Simulation summary

With r2SCAN on r2SCAN+rVV10 geometries, we obtain for a surface Si atom (bonded to 3 C, and to O of the adsorbate; level with the adsorbate-free surface's top heavy atom) beside reacted H2O2 (split into OH (with H from the slab, on Si) and H2O (with no bond to the surface)) on Si-face 4H-SiC(0001) with 1 ML of H in on-top sites (θ = 1.02 nm⁻²) (remark: other products may be lower) a Bader charge on Si in the ground state of 2.90 e and a Si Bader charge (core-hole state, incl. hole charge) of 2.15 e. With DD-PBE0 on HSE06 geometries, we obtain for the S-Cl pair (S<sub>Si</sub>–Cl<sub>i</sub>) in c-Si (charge 0, spin 1/2, about Cs symmetry, nucleus: Si with 4 Si at 2.35 to 2.36 Å, 5.57 Å from the atom with the most spin) an integrated spin magnetization in the atom's Voronoi volume of 0.020 electrons. Calculations on a Ti atom (in C6H18N3Ti; bonded to 3 N, and to N of the surface) of the adsorbed product of the step N-H* + Ti(NMe2)4 → N-Ti(NMe2)3* + HNMe2 on (0001) face of beta-Si<sub>3</sub>N<sub>4</sub> bearing 6.0 NH<sub>2</sub> and 6.0 NH species per square nanometre (θ = 0.67 nm⁻²) with HSE06 ΔSCF on r2SCAN+rVV10 geometries (remark: its lab check passed, but had no case like this; its calibration, in a metal, may not carry over; the product may have lower forms; less sure, as electrons probably drifted into a level that the hole pulls down; less sure for a transition metal in a compound) yield a Ti 2p3/2 BE (vs. E<sub>vac</sub> of the adsorbate-free surface, one-point calibration to experiment) of 460.01 eV. With DFT (r2SCAN), we obtain for an O atom (bonded to 4 Zn; 3.02 Å from the defect) at an O vacancy holding one H (charge -1; as H on metal; the missing O was bonded to 1 In, 1 Ga and 2 Zn; nearest metals Ga at 1.9 Å, Zn at 2.0 Å, Zn at 2.3 Å, In at 2.9 Å and Zn at 3.5 Å) in a-InGaZnO (In:Ga:Zn = 1:3:6) (remark: not checked against measurements; a learned potential made the glass; it may ionize in a larger cell; metals trap two of the electrons, and in HSE06 such forms are almost never as stable as charge +1; without the cell's charged background, about 0.2 eV higher per unit of positive charge; with the core hole its sign may differ) an O 1s BE shift (initial state only) vs. mean O BE of the defect-free film of 0.11 eV and a defect-induced initial-state shift in the O 1s binding energy of the same atom of 0.14 eV. With HSE06 ΔSCF, we obtain for an N atom (bonded to 1 Al at 1.87 Å and 3 Ga at 1.94 to 1.97 Å; 3.3 Å from the defect's centre; 6.1 Å into the Al0.25Ga0.75N from the interface at the N face (000-1) of Al0.25Ga0.75N) at an N vacancy (charge 0; spin moment 1 μB; 6.1 Å into the Al0.25Ga0.75N from the interface at the N face (000-1) of Al0.25Ga0.75N) in a stack of Al<sub>2</sub>O<sub>3</sub> layer on the (0001) surface of Al<sub>0.25</sub>Ga<sub>0.75</sub>N (remark: atoms' shifts narrowly missed their lab check; one small model of the interface; the glass has partly ordered; the mean of any spin-split line) a N 1s core-level shift relative to the mean binding energy inside defect-free Al<sub>0.25</sub>Ga<sub>0.75</sub>N of -0.28 eV. Calculations on an In atom (with a share of the trapped electrons; neighbours O at 2.20, 2.21, 2.24 and 2.25 Å; nearest metal In at 2.85 Å; 3.6 Å from the defect) at interstitial H (charge -1; as a hydroxyl; nearest metals Ga at 2.4 Å, In at 2.6 Å, In at 2.6 Å, In at 2.6 Å and In at 2.9 Å) in a-InGaZnO (In:Ga:Zn = 2:2:1) with r2SCAN ΔSCF (remark: not checked against measurements; a learned potential made the glass; it may ionize in a larger cell; metals trap two of the electrons, and in HSE06 such forms are almost never as stable as charge +1; without the cell's charged background, about 0.2 eV higher per unit of positive charge) yield a ΔBE(In 3d) relative to the In mean in the defect-free film of -0.54 eV. With transition-state theory on optB88-vdW//r2SCAN+rVV10, we obtain for the reaction Mo(MeCp)(CO)2(NO) → O* + C8H7MoNO2* (Mo(MeCp)(CO)2(NO) = dicarbonyl(methylcyclopentadienyl)(nitrosyl)molybdenum) at a full inhibitor layer of bis(dimethylamino)dimethylsilane (bound by SiMe2(NMe2)2 → SiC4H12N* + C2H6N*; 1.1 per nm²) on bare TiN(100) slab (10 Pa gas pressure, 1.78 nm² cell) (remark: not checked against measurements; from a constrained structure, not a true saddle; its electronic state is in doubt; the rate leaves out the wait in a deeper state, so may be far too fast; the top may be a constrained point on the way into the layer; with estimated vibrations) an Arrhenius parameter E<sub>a</sub> for the rate constant from the adsorbed state at 250 °C of 1.14 eV, a lg(k/s⁻¹) for the reaction starting from the adsorbed state, 250 °C of 2.5, a log10 of the backward rate constant (s⁻¹) at 250 °C of -10.8 and a log10 of the reactive sticking probability at 250 °C of -4.8. With hybrid DFT (HSE06), we obtain for C on O's site with added F near the interface of amorphous Al2O3 on amorphous InGaZnO4 (1.2 Å into the amorphous InGaZnO4 from interface 1) (remark: one site in one model; shallow levels aren't counted; a nearby site is lower; a lower state of another sort isn't counted; includes a wider rearrangement of the stack) a Fermi-level-independent charge state in the band gap of amorphous InGaZnO<sub>4</sub> of 3 e. Calculations on the gas-phase reaction CH3NHCHCH2 → CH3NH2 + C2H2 with optB88-vdW//PBE0-D3(BJ) (remark: not checked against measurements) yield a heat of reaction, ΔH, at 298 K of 171.0 kJ/mol. Calculations on the gas-phase reaction V(NH<sub>2</sub>)<sub>2</sub>⁻ → V(NH<sub>2</sub>) + NH<sub>2</sub>⁻ with ωB97M-V//ωB97X-D3(BJ) (remark: not checked against measurements; a ground state's spin is unsure; the ion may have a lower form) yield a dissociation energy (T = 0 K) of 3.29 eV. Calculations on the gas-phase ion-pair formation e⁻ + InMe2(NiPr2) → InMe2⁻ + NiPr2⁺ (rearranged) + e⁻ with r2SCAN-D4//ωB97X-D3(BJ) (remark: not checked against measurements) yield a thermodynamic energy threshold E<sub>thr</sub> at 0 K of 6.47 eV. With DFT-LDA, we obtain for a parallel bilayer of MoSi2N4 midway between AbBcBbA BcCaCcB and AbBcBbA CaAbAaC stacking (sites labeled bottom to top, uppercase for anions, carriers induced equally by top and bottom gates, Fermi-Dirac occupations at 300 K, frozen geometry) (remark: not checked against measurements) an electronic free energy relative to AbBcBbA BcCaCcB stacking with 3×10¹³ electrons per cm² of 9.74 meV per unit cell.